DFT results

ordered Sn₀.₂₅Si₀.₂₅Ge₀.₅ [R3m], neutral germanium on the silicon site, 28 atoms per supercell, pure elements as reference by r²SCAN (remark: doubtful: it includes the strain energy of another functional's geometry) -> ΔE_f -0.18 eV
Ruddlesden-Popper barium orthostannate(001) surface [I4/mmm], film thickness 6.6 Å by GGA-PBEsol -> surface energy σ 0.53 J/m²
HfAuGa [P6̄m2] by vdW-DF2 -> density of states N(E) averaged over approximately E_F ± 0.4 eV 0.489 states/eV per atom
Sc₂InAlO₆ [R3] by GGA-PBE -> volume per atom 11.4 A^3/atom